Calculated properties

When an O atom (bonded to 1 In, 2 Ga and 1 Zn; 3.28 Å from the defect) at an O vacancy (charge +2; the missing O was bonded to 2 In and 1 Ga; nearest metals In at 2.3 Å, In at 2.3 Å, Ga at 3.2 Å, Ga at 3.3 Å and Ga at 3.3 Å) in amorphous In-Ga-Zn oxide (In:Ga:Zn = 1:1:2) is calculated with DFT (r2SCAN) (remark: such values missed their lab check; a learned potential made the glass; includes a lasting rearrangement of the glass), the C_Q(¹⁷O) is 4.17 MHz and the quadrupolar asymmetry parameter ηQ is 0.47.

We ran DFT (r2SCAN) on Mg at the Σ9 (114)[1-10] symmetric tilt grain boundary in fcc Rh (one solute atom per 1.23 nm²) (remark: only its sign was checked against measurements; the host has moments that may be an artifact; the fracture surfaces are metastable) and found that its effect of solute on work of separation, per solute atom, Rice-Wang (positive = cohesion-enhancing, negative = embrittling), ground-state solute site on either fracture surface is -0.35 eV and its change in work of separation per area, solute in the most favourable surface site on either side of the fracture is -0.05 J m⁻².

When the loss of one H atom from adsorbed Ir(CH₂CHCH₂)₃ to the Ir(211) surface, leaving Ir(CH₂CHCH₂)₂(CH₂CCH₂)* and H*, at a CO precoverage of 7.7 per nm² (1.82 nm² of surface per periodic cell) is calculated with harmonic transition-state theory on RPBE//rev-vdW-DF2 (remark: any barrier to entering the layer is left out; may be too fast, as any rise to the separated fragments isn't counted), the log10 of the reactive sticking coefficient at 300 °C, neglecting site blocking by the layer is -29.9.

We ran transition-state theory with Eckart tunneling on ωB97M-V//ωB97X-D3(BJ) on the gas-phase reaction Ru(CH₂CHCH₂)₂(COD) + BH₃ → RuH(CH₂CHCH₂)(COD) + BH₂CH₂CHCH₂ (cod: 1,5-cyclooctadiene) (remark: not checked against measurements; one step's saddle wasn't found in DFT) and found that its decadic logarithm of the fraction of reactive collisions in the infinite-pressure limit at 100 °C is -10.9, its decadic logarithm of the fraction of reactive collisions in the infinite-pressure limit at 200 °C is -9.5, its decadic logarithm of the fraction of reactive collisions in the infinite-pressure limit at 300 °C is -8.6 and its decadic logarithm of the fraction of reactive collisions in the infinite-pressure limit at 400 °C is -8.0.

When a single Ti adatom on bare TiN(111), ending in Ti is calculated with r²SCAN+rVV10 (remark: this method missed its lab check on barriers; the slab's magnetism may be an artefact), the adatom migration barrier for hopping in the most favourable direction is 0.097 eV.

We ran LAK on r²SCAN geometries on a Zn atom (bonded to 5 O; 3.62 Å from the defect) at an O vacancy (charge +2; the missing O was bonded to 1 In and 3 Zn; nearest metals Zn at 2.3 Å, In at 2.3 Å, Zn at 2.6 Å, Zn at 2.7 Å and Zn at 2.7 Å) in amorphous InZnO_x (In/Zn = 1/3) (remark: such values missed their lab check; a learned potential made the glass; the sign means little, as η is near 1) and found that its ⁶⁷Zn NQCC (C_Q) is 20.6 MHz.

We ran ωB97X-D3(BJ) on an intermediate of the gas-phase ligand exchange Mo(CH2CHCH2)4 + AlH3 → MoH(CH2CHCH2)3 + AlH2(CH2CHCH2) (singlet, with both the old and the new bonds) and found that its length of the Mo–C bond that is cleaved in the reaction is 2.56 Å, its Mayer bond index of the Mo-C bond that the reaction cleaves is 0.70, its length of the Al–H bond that is cleaved in the reaction is 1.66 Å, its Mayer bond index of the Al-H bond that the reaction cleaves is 0.38, its Mo–H separation for the bond created by the reaction is 1.74 Å and its bond order (Mayer) of the Mo–H bond formed on going from reactants to products is 0.51.

When the oxidative addition Mo(C₆H₆)(CO)₂(g) + CH₄(g) → MoH(C₆H₆)(CH₃)(CO)₂(g) is calculated with ωB97M-V//ωB97X-D3(BJ) (remark: this method missed its lab check on transition metals' reaction enthalpies; the path may end in a higher isomer of the product), the enthalpy of reaction at 298 K is -16.0 kJ/mol, the Gibbs free energy of the products relative to the reactants at 100 °C and 1 bar is 35.2 kJ/mol, the Gibbs free energy of the products relative to the reactants at 200 °C and 1 bar is 48.8 kJ/mol, the Gibbs free energy of the products relative to the reactants at 300 °C and 1 bar is 62.1 kJ/mol and the Gibbs free energy of the products relative to the reactants at 400 °C and 1 bar is 75.2 kJ/mol.

We ran PBE0-D3(BJ) on r²SCAN+rVV10 geometries on the reaction Ge-S + H2S → Ge-SH + H-S of one molecule with one Ge-S bond in vitreous GeS₂ (representative scissile bond of 2.21 Å, attacked Ge center 4-fold coordinated by S, departing S 2-fold by Ge with a bond angle of 98°) (remark: barely checked against measurements; a learned potential made the glass; probably about 0.2 eV too low, to judge by coupled cluster on molecules) and found that its energy of the transition state with respect to the separated reactants (free molecule and glass) is 1.37 eV and its ΔE‡ relative to the molecule's lowest minimum beside the bond is 1.18 eV.

When the ligand redistribution GeCl₄(g) + In(CH₃)₃(g) → GeCl₃CH₃(g) + In(CH₃)₂Cl(g) is calculated with CCSD(T)//ωB97X-D3(BJ) (remark: not checked against measurements), the enthalpy of reaction at 298 K is -113.3 kJ/mol.

When the band of the rock of CH3 bonded to Si (mixed with the antisymmetric Si-C stretch of CH3 bonded to Si; the lower in wavenumber of 2 such; 2 modes per cell) at the reacting site after the step O-H* + SiMe3(NMe2) → O-SiMe3* + HNMe2 on hydroxylated hexagonal La₂O₃(0001) at a coverage of 10.0 OH per nm² (cell covering 1.2 square nanometres) is calculated with r²SCAN+rVV10 (remark: one of several forms of this termination; the product may have lower forms), the portion of the band attributable to the stated motion is 67 %.

When the etch step (*Br)(*SbH)GaBr2 → the surface without it + GaBr3(g) (GaBr3 leaving; once the site has reacted with 3 HBr) on bare GaSb(110) (1.58 nm² cell) is calculated with ωB97M-V//r²SCAN+rVV10 (remark: not checked against measurements; no saddle was found), the ΔE‡ is 1.50 eV.

When an As vacancy near the interface of pseudomorphic In0.5Ga0.5As on InP(001) (3.7 Å into the In0.5Ga0.5As from interface 1, at a site bonded to 2 Ga + 2 In) is calculated with hybrid DFT (HSE06) (remark: one site in one model; this method missed its lab check), the isotropic Ga-69 hyperfine coupling constant of the atom with the largest spin density, charge state 0 is 1913.8 MHz.

When an O atom (neighbours Ga at 1.81 Å (which has 4 O), Ga at 1.85 Å (4 O), Ga at 1.97 Å (5 O)) in amorphous InGaO_x (In/Ga = 1/5) (sample 1, generated by quenching, no defect introduced, smeared by 1 eV, energy axis anchored to the peak position measured for ZnO) is calculated with r²SCAN with a full core hole (remark: such values missed their lab check; a learned potential made the glass), the oxygen K-edge XAS onset (0.25 Mb cross-section threshold) is 533.03 eV, the center of gravity of the O K-edge absorption from 528 to 548 eV is 538.79 eV, the O K-edge XAS peak position (1st of 2 peaks) is 535.0 eV and the E_peak (O K-edge XAS, 2nd of 2 peaks) is 545.1 eV.

We ran optB88-vdW//rev-vdW-DF2 on Zn(C₂H₅)F(ads) → ZnF(ads) + C₂H₅(ads) on Pt(111) (remark: the same calculation in rev-vdW-DF2 missed its lab check; the saddle is mainly another motion than the bond's breaking) and found that its activation energy (Ea) relative to the adsorbed reactant state is 0.19 eV and its transition-state energy relative to the gas-phase reactant is -1.04 eV.

When a Re-on-Al substitution (ReAl) in α-alumina (space group R-3c) (M_tot = 1 μ_B at q = +3, M_tot = 2 μ_B at q = +2) is calculated with DD-r²SCAN (remark: such values missed their lab check), the ΔE_rel at q = +3, initial geometry q = +2 is 1.22 eV, the S (q = +3, from the q = +2 geometry) is 15, the effective vibrational energy ħΩ of the charge +3 state along the +3/+2 configuration coordinate is 73 meV, the ΔE_rel at q = +2, initial geometry q = +3 is 1.25 eV, the S (q = +2, from the q = +3 geometry) is 16 and the effective vibrational energy ħΩ of the charge +2 state along the +3/+2 configuration coordinate is 72 meV.

We ran hybrid DFT (HSE06) on interstitial C near the interface of nitrided SiO2 on the polar faces of 4H-SiC (0.6 Å into the amorphous SiO2 from interface 2, the C face, (000-1), of 4H-SiC against nitrided SiO2, bonded to 2 C at charge +2, bonded to 1 C + 3 Si at charge -2) (remark: one site in one model; one charge is only metastable; includes a wider rearrangement of the stack; its rebonding leaves an atom further out short of a bond; the defect moves or rebonds away from this site; not converged with the cell's size; its depth differs with its charge; this method missed its lab check) and found that its E(0/-1) − EV in terms of the 4H-SiC valence band edge is 3.95 eV, its depth of the 0/-1 charge transition level below the conduction band edge of 4H-SiC is -0.81 eV, its defect level (0/-1) above EV of a-SiO₂ is 6.23 eV and its separation between the amorphous SiO₂ conduction-band edge and the 0/-1 trap level, EC − Et is 1.25 eV.

When Ti substituting for Si at the coincidence interface of Si-terminated CoSi2(111) with Si-terminated 3C-SiC(111) (substituting for Si 2.3 Å from the interface plane, one solute atom per 1.10 nm², matched at 9:13 surface cells, rotated by 13.9°, SiC strained by 1.5% and 1.5%) is calculated with DFT (r2SCAN) (remark: not checked against measurements; an idealized interface, with no sites tried inside the SiC), the solute binding energy relative to a substitutional site in bulk CoSi₂, negative if bound is -0.67 eV.

We ran LAK on r²SCAN geometries on cubic ZnS (F-43m) doped with Cl on 6.25% of the S sites (1.6×10²¹ cm⁻³) (periodic charge-neutral doping, pristine r2SCAN lattice constants, SOC not included) (remark: not checked against measurements; the mass is rough, as the band is strongly mixed) and found that its v_doped/v_undoped (band velocity at the Fermi surface, supercell folding corrected) is 1.02.

When interstitial Be in wurtzite GaN (space group P63mc) (charge +2, atom: Ga with 4 N at 1.87 to 2.03 Å and 1 Be at 2.26 Å, 2.3 Å from the defect) is calculated with HSE06 ΔSCF on r²SCAN geometries (remark: such values missed their lab check, which had only other elements), the Ga 2p core-level shift relative to the perfect crystal is 1.31 eV.

When a loss peak (mostly the Ge-H stretch of GeH bonded to three Ge; the higher in wavenumber of 2 such) in the infrared difference spectrum (after less before, reacting groups only, field normal to the surface, 20 cm-1 line width) of the step B2H6(g) → BH3* + BH3(g) (at two bonded surface atoms (bare Ge and bare Ge)) on otherwise H-covered Ge(110) (1.4 nm² cell) is calculated with r²SCAN+rVV10 (remark: the product may have lower forms), the wave number (harmonic) is 2051 1/cm.

When an O atom (bonded to 1 Zn at 1.99 Å and 3 In at 2.10 to 2.27 Å; 0.2 Å from the defect's centre; 4.1 Å into the amorphous In3GaZn2O8 from the interface) at an O vacancy (charge +2; 4.0 Å into the amorphous In3GaZn2O8 from the interface) in a stack of amorphous HfO2 on amorphous In3GaZn2O8 is calculated with r²SCAN ΔSCF on HSE06 geometries (remark: atoms' shifts narrowly missed their lab check; one small model of the interface; atoms move off their sites; the defect has rebonded away from its first site), the O 1s binding energy shift with respect to the same atom without the defect is 1.53 eV.

We ran hybrid DFT (HSE06) on a Ga-on-P antisite defect (GaP) in cubic gallium phosphide (energetically preferred configuration in each charge state) (remark: not checked against measurements) and found that its formation energy change ΔE_form at the VBM for defect charge -1 and a -1.5% hydrostatic change in cell volume is 70 meV, its formation energy change ΔE_form at the VBM for defect charge -1 and a +1.5% hydrostatic change in cell volume is -72 meV, its ΔEf at -2% biaxial strain in the (001) plane, lowest-energy defect orientation, q = -1, EF = E_VBM is -54 meV, its ΔEf at +2% biaxial strain in the (001) plane, lowest-energy defect orientation, q = -1, EF = E_VBM is -319 meV, its E_form(ε = -1%) − E_form(ε = 0), uniaxial σ ∥ [110], q = -1, EF = EV, lowest-energy orientation is -83 meV and its E_form(ε = +1%) − E_form(ε = 0), uniaxial σ ∥ [110], q = -1, EF = EV, lowest-energy orientation is -82 meV.

We ran transition-state theory with Eckart tunneling on PBE0-D3(BJ)//ωB97X-D3(BJ) on the gas-phase protolysis MoH2Cp2 + CH3CH(CH3)OH → MoH(CH3CH(CH3)O)Cp2 + H2 (remark: the same calculation in ωB97M-V missed its lab check on rates) and found that its base-10 logarithm of the limiting high-pressure rate constant k∞ in cm³ molecule⁻¹ s⁻¹ at 100 °C is -45.6, its base-10 logarithm of the limiting high-pressure rate constant k∞ in cm³ molecule⁻¹ s⁻¹ at 200 °C is -39.3, its base-10 logarithm of the limiting high-pressure rate constant k∞ in cm³ molecule⁻¹ s⁻¹ at 300 °C is -35.0 and its base-10 logarithm of the limiting high-pressure rate constant k∞ in cm³ molecule⁻¹ s⁻¹ at 400 °C is -32.0.